{"formula": "Mg2CdSe3", "sg": "Cc", "case": "As substituting for Se (site 2 of 3), 1 in 18", "xc": "r2SCAN", "substitution energy [eV]": 2.88}
{"formula": "CsAcS2", "sg": "R-3m, No. 166", "case": "chlorine dopant on a sulfur site (ClS), 1 in 14", "xc": "r2SCAN", "remark": "doubtful", "substitution energy [eV]": 0.48}
{"formula": "MoMnNi14", "sg": "P4/mmm, No. 123", "case": "copper dopant on a nickel site (CuNi) (site 1 of 5), 1 in 28", "xc": "BEEF-vdW", "remark": "doubtful: it includes the strain energy of another functional's geometry", "substitution energy [eV]": -0.09}
{"formula": "La5Si3O", "sg": "P63/mcm, No. 193", "case": "nitrogen dopant on an oxygen site (NO), 1 in 4", "xc": "SevenNet-l3i5 (machine-learned potential)", "substitution energy [eV]": 3.11}
{"formula": "In2Ga6P7As", "sg": "R3m", "case": "Sn substituting for Ga (site 5 of 6), 1 in 18", "xc": "PBEsol", "substitution energy [eV]": 1.47}
{"formula": "BaSn3O4", "sg": "P-62c, No. 190", "case": "lithium dopant on a tin site (LiSn), 1 in 12", "xc": "HSE06", "remark": "doubtful: it includes the strain energy of another functional's geometry", "substitution energy [eV]": 0.29}
{"formula": "NbNi7", "sg": "P-6m2, No. 187", "case": "gold dopant on a nickel site (AuNi) (site 3 of 3), 1 in 21", "xc": "PBEsol", "substitution energy [eV]": 0.48}
{"formula": "Pd3Bi2MnO8", "sg": "P-1, No. 2", "case": "tin dopant on a bismuth site (SnBi), 1 in 4", "xc": "r2SCAN", "substitution energy [eV]": 0.10}
{"formula": "NaLi2CrO4", "sg": "I-42m, No. 121", "case": "calcium dopant on a sodium site (CaNa), 1 in 4", "xc": "PBEsol", "substitution energy [eV]": -2.16}
{"formula": "GaSb", "case": "copper dopant on a gallium site (CuGa), 1 in 16", "xc": "r2SCAN", "remark": "doubtful", "substitution energy [eV]": 0.86}
{"formula": "AgCu4Sn", "sg": "F-43m, No. 216", "case": "lead dopant on a tin site (PbSn), 1 in 4", "xc": "SevenNet-0 (machine-learned potential)", "substitution energy [eV]": 0.49}
{"formula": "ScPtGa", "sg": "Pnma, No. 62", "case": "titanium dopant on a scandium site (TiSc), 1 in 8", "xc": "OFR2", "remark": "doubtful: it includes the strain energy of another functional's geometry", "substitution energy [eV]": 0.98}
{"formula": "hexagonal diamond Si", "case": "substitutional tungsten dopant (WSi), 1 in 36", "xc": "PBEsol", "substitution energy [eV]": 3.97}
{"formula": "CuBO2", "sg": "I-42d, No. 122", "case": "indium dopant on a boron site (InB), 1 in 10", "xc": "r²SCAN+rVV10", "substitution energy [eV]": 3.19}
{"formula": "B1 ScS", "case": "oxygen dopant on a sulfur site (OS), 1 in 16", "xc": "MACE-MPA-0 (machine-learned potential)", "substitution energy [eV]": -1.32}
{"formula": "MgCdSe2", "sg": "Pmc21, No. 26", "case": "zinc dopant on a cadmium site (ZnCd), 1 in 8", "xc": "PBEsol", "substitution energy [eV]": -0.12}
{"formula": "Nb5Si3", "sg": "Fmmm, No. 69", "case": "manganese dopant on a silicon site (MnSi) (site 2 of 3), 1 in 12", "xc": "r²SCAN+rVV10", "substitution energy [eV]": 2.61}
{"formula": "TaB2", "sg": "P-3m1, No. 164", "case": "rhenium dopant on a tantalum site (ReTa), 1 in 18", "xc": "PBEsol", "substitution energy [eV]": 2.78}
{"formula": "Zr6AuAg", "sg": "Pm-3, No. 200", "case": "zinc dopant on a silver site (ZnAg), 1 in 4", "xc": "r2SCAN", "substitution energy [eV]": -0.48}
{"formula": "Ta2V2GeSi", "sg": "P4mm", "case": "In substituting for Ge, 1 in 4", "xc": "SOGGA", "remark": "doubtful: it includes the strain energy of another functional's geometry", "substitution energy [eV]": 2.42}
{"formula": "ScCu5", "sg": "F-43m", "case": "Ti substituting for Sc, 1 in 4", "xc": "PET-OMat-S (machine-learned potential)", "substitution energy [eV]": 0.81}
{"formula": "Mg5YPt", "sg": "Cmcm, No. 63", "case": "nickel dopant on a platinum site (NiPt), 1 in 6", "xc": "r2SCAN", "substitution energy [eV]": 2.16}
{"formula": "LiNbO3-type ZnSnO3", "case": "magnesium dopant on a zinc site (MgZn), 1 in 8", "xc": "HSE06", "remark": "doubtful: it includes the strain energy of another functional's geometry", "substitution energy [eV]": -2.70}
{"formula": "Zr5Co2Ga", "sg": "I4/mcm, No. 140", "case": "aluminum dopant on a gallium site (AlGa), 1 in 4", "xc": "r2SCAN", "substitution energy [eV]": 0.54}
{"formula": "TaNb6Ru7", "sg": "P-1, No. 2", "case": "tungsten dopant on a niobium site (WNb) (8-fold site), 1 in 12", "xc": "r2SCAN", "substitution energy [eV]": 1.16}
{"formula": "stannite Cu2FeSnS4", "case": "zinc dopant on a copper site (ZnCu), 1 in 8", "xc": "PET-OMat-S (machine-learned potential)", "remark": "not the ground state", "substitution energy [eV]": -0.50}
{"formula": "4Hb-TaS2", "sg": "P63/mmc", "case": "Au substituting for Ta (site 1 of 2), 1 in 12", "xc": "vdW-DF-C09", "remark": "doubtful: it includes the strain energy of another functional's geometry", "substitution energy [eV]": 4.93}
{"formula": "ε-In2S3", "case": "selenium dopant on a sulfur site (SeS), 1 in 24", "xc": "PBEsol", "substitution energy [eV]": 0.27}
{"formula": "Sc6CuTe2", "sg": "P-62m, No. 189", "case": "sulfur dopant on a tellurium site (STe), 1 in 6", "xc": "LDA", "remark": "doubtful: it includes the strain energy of another functional's geometry", "substitution energy [eV]": -0.75}
{"formula": "Ba4P2S", "sg": "I41/amd, No. 141", "case": "selenium dopant on a phosphorus site (SeP), 1 in 8", "xc": "r2SCAN", "substitution energy [eV]": -1.44}
{"formula": "TaWSe2Te2", "sg": "P3m1, No. 156", "case": "chlorine dopant on a selenium site (ClSe) (site 2 of 4), 1 in 12", "xc": "r²SCAN+rVV10+SOC", "remark": "doubtful: it includes the strain energy of another functional's geometry", "substitution energy [eV]": -0.75}
{"formula": "BiBr", "sg": "P-1, No. 2", "case": "germanium dopant on a bismuth site (GeBi) (site 3 of 4), 1 in 16", "xc": "MACE-MPA-0+D3(BJ) (machine-learned potential)", "substitution energy [eV]": 0.73}